First-principles data

Task: estimate the HSE06+D3 result for C9H8BrNO2 (P-1, no. 2) (pressurized to 2 GPa).
Answer: maximum distance from H to its first-shell neighbors 1.089 angstrom and volumetric change -11.81 %